With PBEsol, we obtain for W2TeO9 (space group Cmmm) (-2.4% uniaxial strain along [001]) a longest distance from O to its first shell of neighbours of 1.914 Å and a mean transverse strain of 0.134 %.
Calculations on InGaO$_{3}$ (space group C2/m, no. 12) (at 8 GPa) with r2SCAN yield a longest distance from O to its first shell of neighbours of 2.341 Å and a change in volume of -4.587 %.
With PBEsol, we obtain for Pb$_{2}$HfSnO$_{6}$ (space group Pmm2, no. 25) (+1.2% biaxial strain in the (001) plane) a longest distance from O to its first shell of neighbours of 2.131 Å and a strain normal to the (001) plane of -0.867 %.
With LDA, we obtain for WTi$_{3}$O$_{8}$ (space group Cm, no. 8) (-0.8% biaxial strain in the (001) plane) a longest distance from O to its first shell of neighbours of 2.109 Å and a strain normal to the (001) plane of 0.540 %.
With PBEsol, we obtain for LuScTa$_{2}$O$_{8}$ (space group P2, no. 3) (-3% uniaxial strain along [001]) a longest distance from O to its first shell of neighbours of 2.260 Å and a mean transverse strain of 0.950 %.
Calculations on coesite (SiO$_{2}$) (-3% biaxial strain in the (001) plane) with PBEsol yield a longest distance from O to its first shell of neighbours of 1.625 Å and a strain normal to the (001) plane of 1.704 %.
Calculations on GaNbO$_{4}$ (space group Cmmm, no. 65) (+1.5% biaxial strain in the (001) plane) with PBE yield a longest distance from O to its first shell of neighbours of 2.144 Å and a strain normal to the (001) plane of -0.706 %.
Calculations on NbTi$_{3}$O$_{8}$ (space group C222, no. 21) (+0.5% biaxial strain in the (001) plane) with PBE yield a longest distance from O to its first shell of neighbours of 2.025 Å and a strain normal to the (001) plane of -0.564 %.
Calculations on HfZr2TiO8 (space group P2) (at 1.5 GPa) with PBEsol yield a longest distance from O to its first shell of neighbours of 2.151 Å and a change in volume of -0.797 %.
With PBEsol, we obtain for NaLiTi$_{2}$O$_{4}$ (space group C2/m, no. 12) (-1% biaxial strain in the (001) plane) a longest distance from O to its first shell of neighbours of 2.254 Å and a strain normal to the (001) plane of 0.467 %.
With PBE, we obtain for Mg$_{4}$HfSiO$_{8}$ (space group C2/m, no. 12) (+2% uniaxial strain along [010]) a longest distance from O to its first shell of neighbours of 2.121 Å and a mean transverse strain of -0.567 %.
With PBEsol, we obtain for TaSbO$_{5}$ (space group Amm2, no. 38) (-0.8% uniaxial strain along [010]) a longest distance from O to its first shell of neighbours of 2.209 Å and a mean transverse strain of 0.201 %.
Calculations on ordered Ga$_{1.5}$Al$_{0.5}$O$_{3}$ (space group Cm, no. 8) (+0.75% uniaxial strain along [001]) with PBE yield a longest distance from O to its first shell of neighbours of 2.102 Å and a mean transverse strain of -0.233 %.
Calculations on CaCdS$_{2}$O$_{8}$ (space group Amm2, no. 38) with PBEsol yield a longest distance from O to its first shell of neighbours of 1.493 Å.
With PBEsol, we obtain for double perovskite LiLa$_{2}$TaO$_{6}$ (+1% biaxial strain in the (001) plane) a longest distance from O to its first shell of neighbours of 2.458 Å and a strain normal to the (001) plane of -0.913 %.
With LDA, we obtain for TiO$_{2}$-II (-2% biaxial strain in the (100) plane) a longest distance from O to its first shell of neighbours of 2.051 Å and a strain normal to the (100) plane of 2.269 %.
Calculations on ZnSnO3 (space group C2/m) (+1.5% uniaxial strain along [001]) with PBE yield a longest distance from O to its first shell of neighbours of 2.227 Å and a mean transverse strain of -0.442 %.
With PBEsol, we obtain for BaSrZn$_{2}$O$_{2}$S$_{2}$ (space group Amm2, no. 38) (-2.25% biaxial strain in the (001) plane) a longest distance from O to its first shell of neighbours of 1.967 Å and a strain normal to the (001) plane of 1.980 %.
Calculations on monoclinic BaBiO3 (space group C2/m) (-1.2% biaxial strain in the (010) plane) with r2SCAN yield a longest distance from O to its first shell of neighbours of 2.294 Å and a strain normal to the (010) plane of 0.983 %.
Calculations on TaNbO$_{5}$ (space group Pmc2$_{1}$, no. 26) with r2SCAN yield a longest distance from O to its first shell of neighbours of 1.923 Å.
With PBE, we obtain for ScLuAl$_{2}$O$_{6}$ (space group Pmma, no. 51) (at 4 GPa) a longest distance from O to its first shell of neighbours of 2.129 Å and a change in volume of -2.052 %.
With PBE, we obtain for GaAlO$_{3}$ (space group Cm, no. 8) (-3% biaxial strain in the (001) plane) a longest distance from O to its first shell of neighbours of 2.051 Å and a strain normal to the (001) plane of 1.928 %.
With PBEsol, we obtain for beta-Cu$_{2}$P$_{2}$O$_{7}$ (at 12 GPa) a longest distance from O to its first shell of neighbours of 1.558 Å and a change in volume of -9.982 %.
Calculations on RuO$_{4}$ (space group C2/c, no. 15) (at 2 GPa) with r2SCAN+D3(BJ) yield a longest distance from O to its first shell of neighbours of 1.687 Å and a change in volume of -8.535 %.